Task: estimate the r2SCAN result for the (311) surface of MoCr [Fd-3m] (3.6 Å film) (remark: doubtful).
Answer: avg. NN distance rNN 2.300 Å, slab thickness between the outermost nuclei 2.155 Å and minimum interatomic distance 2.182 Å

Q: What does N12 give for a Hf_Ca center in cubic calcium metasilicate perovskite (1 in 8) (remark: doubtful: the moment doesn't fit the electron count, so bands are partly filled on this k-mesh)?
A: The total magnetization of the cell is 1.509 μ_B and the largest local magnetic moment (spin contribution) is 0.902 μ_B.

Q: What does HSE06 give for TiV3O8 [Pm, no. 6] (remark: doubtful)?
A: The computed largest energy gap near the Fermi level is 2.255 eV.

Q: What does HSE06 give for the (110) surface of CoNi2Cu2Al5 [P4mm] (8.2 Å film) (remark: doubtful: it includes the strain energy of another functional's geometry)?
A: The γ_surf is 1.43 J/m^2.

Task: estimate the PBEsol result for CaCu6Ge2 [P4/mmm, no. 123].
Answer: near-Fermi-level density of states (DOS, window half-width ≈ 0.4 eV) 0.318 states/eV per atom

Task: estimate the HSE06 result for MnFe2Ni3(110) surface [Amm2, no. 38] (6.1 Å film).
Answer: work function φ 3.87 eV

Task: estimate the HSE06 result for a Cd_Al center (13-fold site) in Co3CuAl4 [P4/mmm, no. 123] (1 in 16) (remark: doubtful: it includes the strain energy of another functional's geometry).
Answer: ΔE_sub 1.61 eV

Q: What does mBEEF give for a Se_i^{0} center in Hf2SnSe6 [C2/m, no. 12] (27-atom cell)?
A: The computed largest energy gap near the Fermi level is 0.203 eV and the computed E_LUMO − E_HOMO is 0.000 eV.

Task: estimate the HSE06 result for the (110) surface plane of sodium peroxide (NaO) [Cmce, no. 64] (8.6 Å film).
Answer: computed band-gap energy 3.19 eV

Q: What does PET-OMat-S (machine-learned potential) give for TaNb3Ru5Co [Cm]?
A: The arithmetic mean of the Voigt and Reuss shear moduli is 92.40 GPa, the Hill-averaged Young's modulus is 245.4 GPa, the maximum zone-centre phonon frequency ω_max of the modelled cell is 237.6 1/cm, the energy relative to the composition-weighted average of Nb4Ru5Co and Ta4Ru5Co in their C2/m forms is -4.510 meV per atom, the ν (Hill average) is 0.328 and the longitudinal sound velocity vl (polycrystalline) is 5.706 km/s.

Q: What does r2SCAN give for the (110) surface of FeAuZn [P4/nmm] (8.3 Å film)?
A: The computed band-gap energy is 0.00 eV.

Task: estimate the HISS result for KTcO3(001) surface [P21/m, no. 11] (6.5 Å film) (remark: doubtful: it includes the strain energy of another functional's geometry).
Answer: γ_surf 0.14 J/m^2

Q: What does LDA+U give for the (0001) surface plane of americium(III) chloride (AmCl3) [P63/m, no. 176] (8.2 Å film)?
A: The IP is 7.10 eV.

Q: What does optPBE-vdW give for a Br_P center in molybdenum phosphide (MoP) [P3m1, no. 156] (1 in 18) (remark: doubtful: it includes the strain energy of another functional's geometry)?
A: The ΔE_sub is 3.47 eV.

Q: What does r2SCAN-L give for TiSbTe [Immm, no. 71]?
A: The near-Fermi-level density of states (DOS, window half-width ≈ 0.2 eV) is 0.208 states/eV per atom.

Task: estimate the PBEsol+DMFT result for a thin film exposing the (001) face of Cr2TeO6 (about 9 Å thick, with S for the outermost O).
Answer: maximum long-time d-shell magnetic moment in the paramagnetic phase 2.916 μ_B and largest unscreened (instantaneous) d-shell local moment 3.067 μ_B